ZrSnS$_{2}$ in P6$_{3}$/mmc by r2SCAN -> formation energy from the elements -1.23 eV/atom
Li2ZnGeS4 in Pmn21 by r²SCAN with independent particles and HSE06's gap, at 589 nm -> birefringence Δn at 589 nm for a photon energy below the direct gap 0.038, refractive index at 589 nm (for photon energies below the direct gap) 2.24
CsScO2 in I-42d by PBEsol -> mass density 4.33 g/cc
SrPtGa in Pnma by r²SCAN, from the optical spectrum -> conduction-electron plasma energy 3.72 eV
HTeO$_{2}$F in P2$_{1}$2$_{1}$2$_{1}$ by HSE06 with spin-orbit coupling -> HSE06 single-axis weight of the spin polarisation at the bottom of the conduction band 100 %, conduction-band-edge spin splitting calculated with HSE06 302 meV, bandgap calculated using HSE06 with SOC 4.57 eV, HSE06 spin splitting at the valence band maximum 20 meV, HSE06 Rashba coefficient α$_{R}$ at the CBM 0.94 eV Å, HSE06 overall share of conduction-band-edge spins along a single axis 100 %
CsScSn$_{2}$O$_{6}$ in P2/m by r²SCAN+rVV10 -> average volume per atom 16.7 Å³/atom
BiNbO4 in I41/a by r2SCAN -> mass density 7.56 g/cc, formation energy with respect to competing phases 25 meV/atom, energy of cohesion 5.63 eV/atom [measured: BiNbO4 (phase not stated): density 7.297 g/cm³ (from XRD lattice parameters)]
La3YI2O12Cl2 in P21212 by r2SCAN -> mass density 5.41 g/cc, formation energy with respect to competing phases 17 meV/atom, energy of cohesion 4.93 eV/atom